Sb at the Σ11 (332)[1-10] STGB in bcc Mo, Mo substitutional site, 3.8 Å off the boundary plane, 1 solute/0.93 nm² by r²SCAN (remark: this method missed its lab check) => segregation energy from a substitutional site in bulk Mo (negative if bound) -0.29 eV
Y segregated to the coincidence interface between Mo(001) and TiN(001), interfacial solute density of one atom per 0.79 nm², 8:9 surface cells in coincidence at 45°, TiN side strained by -0.7% and -0.7% by RPBE (remark: not checked against measurements; an idealized interface, with no sites tried inside the TiN) => segregation energy from a substitutional site in bulk Mo (negative if bound) (most stable site) -2.45 eV